Calculated properties

gas-phase dissociative electron attachment e⁻ + AsH2(NHMe) → AsH(NHMe)⁻ + H | ωB97M-V//ωB97X-D3(BJ) (remark: not checked against measurements) | Eth (thermochemical, 0 K): 2.03 eV
amorphous-phase InGaZnO₄, O atom (bonded to 1 In and 2 Ga; 3.12 Å from the defect) at an O vacancy (charge 0; the missing O was bonded to 1 In, 1 Ga and 2 Zn; nearest metals Ga at 1.7 Å, Zn at 1.8 Å, Zn at 2.3 Å, In at 2.4 Å and Zn at 3.2 Å) | LAK on r2SCAN geometries (remark: such values missed their lab check; a learned potential made the glass) | ¹⁷O quadrupole coupling constant (C_Q): 5.69 MHz